First-principles data

Crystal & Space group & System & Functional & Remark & Result \\
\hline
amorphous Al$_{2}$O$_{3}$ film on amorphous InGaZnO$_{4}$ & - & In atom (bonded to 1 N at 2.12 Å and 5 O at 2.17 to 2.45 Å; bonded to the added N; 1.0 Å into the amorphous InGaZnO4 from the interface) at an O vacancy with added N (charge -1; 0.1 Å into the amorphous InGaZnO4 from the interface) in a stack & hybrid DFT (HSE06) & one small model of the interface; includes a wider rearrangement of the stack & IAO-derived net atomic charge q(In) in the ground state 1.17 e \\
amorphous multicomponent oxide with In, Ga and Zn cations in a mole ratio of 1:3:6 & - & O atom (bonded to 2 Ga and 1 Zn; 2.86 Å from the defect) at an O vacancy holding one H (charge +1; as H on metal; the missing O was bonded to 1 Ga and 3 Zn; nearest metals Ga at 1.7 Å, Zn at 2.0 Å, Zn at 2.1 Å, Zn at 2.6 Å and Zn at 3.4 Å) & DFT (r2SCAN) & not checked against measurements; a learned potential made the glass; without the cell's charged background, about 0.2 eV higher per unit of positive charge; with the core hole its sign may differ & initial-state oxygen 1s core-electron binding energy minus its mean value in the film without defects -0.06 eV; initial-state O 1s core-level binding energy shift relative to the same atom in the defect-free structure 0.09 eV \\
bare β-Si3N4(10-10) & - & surface Si atom (bonded to 3 N, and to N of the adsorbate; 0.4 Å above the adsorbate-free surface's top heavy atom) beside intact adsorbed SiMe3(NMe2), coverage 0.76 per nm² & r2SCAN+rVV10 & a bond of the surface opens & shortest Si–N bond length 1.68 Å; max. Si-N bond distance 1.70 Å; Si–N bond length to the adsorbate 1.87 Å \\
*SiHCl$_{2}$ → *SiHCl + *Cl over Rh(100) & - & - & rev-vdW-DF2 & this method missed its lab check; further bonds break past the saddle & activation energy from the adsorbed reactant 0.01 eV \\
AbC AbC-stacked parallel bilayer of CdI$_{2}$-structured ZnBr$_{2}$ on HfSe$_{2}$ & - & anion positions in capital letters, lowest plane first, strained to remove the lattice mismatch & r2SCAN+rVV10 & not checked against measurements; rough, as the fitted sliding curve is poor & ω$_{shear}$ (rigid layers) 13.9 1/cm \\
monoclinic hafnium oxide & P2$_{1}$/c, monoclinic & indium–lithium complex (In$_\text{Hf}$–Li$_\text{i}$), charge state 0 & DFT (r2SCAN) & - & mean QTAIM charge q(O) of 3 atoms 1.8 Å from the centre of the defect -1.34 e; Q_O (Bader, single atom at r = 2.4 Å from the defect centre) -1.34 e; Q_O (Bader, single atom at r = 2.8 Å from the defect centre) -1.35 e; mean QTAIM charge q(O) of 2 atoms 2.9 Å from the centre of the defect -1.31 e; Q_O (Bader, single atom at r = 3.0 Å from the defect centre) -1.33 e; Q_Hf (Bader, single atom at r = 3.0 Å from the defect centre) 2.64 e \\
antiferrodistortive strontium titanate & - & vanadium on the titanium site, overall spin moment 0 μB when the defect charge is +1, 1 μB when it is 0 & hybrid DFT (HSE06) & depends on the cell's size; may include a distortion of the host itself & (+/0) charge transition level above the VBM 1.94 eV; (+/0) charge transition level below the CBM 1.41 eV \\
HfO$_{2}$ with an interfacial layer of SiO$_{2}$ on Si$_{0.75}$Ge$_{0.25}$(001) strained to match silicon & - & Si vacancy with added 2 H (charge 0; 2.5 Å into the Si0.75Ge0.25 from the Si0.75Ge0.25/SiO2 interface at the channel's upper face; nearest its centre are H at 0.9 Å, H at 0.9 Å and Si at 2.3 Å) in a stack & PBEsol on HSE06 geometries & atoms' shifts narrowly missed their lab check; one small model of the interface; the alloy is an ordered stand-in & initial-state Si 2p XPS shift produced by the defect at a single atomic site 3.8 Å from its center 0.22 eV; initial-state Si 2p XPS shift produced by the defect at a single atomic site 3.9 Å from its center -0.11 eV; defect-induced Ge 2p XPS binding energy shift in the initial-state approximation, averaged over 2 atoms located 3.9 Å from the center of the defect -0.04 eV; initial-state Si 2p XPS shift produced by the defect at a single atomic site 4.1 Å from its center -0.14 eV; initial-state O 1s XPS shift produced by the defect at a single atomic site 4.2 Å from its center -0.01 eV; defect-induced Ge 2p XPS binding energy shift in the initial-state approximation, averaged over 2 atoms located 4.3 Å from the center of the defect -0.03 eV \\